DFT results

| formula | space group | system | functional | remark | result |
|---|---|---|---|---|---|
| inverse spinel zinc orthostannate | P4$_{1}$22, No. 91 | Bi$_{\mathrm{Zn}}$ defect, on the 4c site with 4 O neighbours at a mean 1.99 Å | HSE | - | d$_{min}$(Bi–O), q = +3 1.98 angstrom; off-center distance of the Bi dopant, charge state +3 0.01 angstrom; d$_{min}$(Bi–O), q = +2 2.08 angstrom; off-center distance of the Bi dopant, charge state +2 0.02 angstrom; d$_{min}$(Bi–O), q = +1 2.15 angstrom; off-center distance of the Bi dopant, charge state +1 0.01 angstrom |
| dimerized Si$_{0.5}$Ge$_{0.5}$(100)-(2×1) with all dimer atoms singly capped by chlorine | - | etch step (*Ge)(*Si)(*SiCl)GeCl + HCl(g) → (*Si)(*SiCl)GeCl2 + *GeH (HCl breaking the Ge-Ge back bond), at the Ge that starts bonded to Cl at 2.16, Si at 2.40, Si at 2.47 and Ge at 2.44 Å, whose 2.44 Å bond breaks, 1.22 nm² cell | r2SCAN+rVV10 | not checked against measurements; one random arrangement of the alloy | adsorption energy E$_{ads}$ before reaction (negative = exothermic) -0.17 eV; E$_{rxn}$ (product minus isolated reactants) 0.55 eV |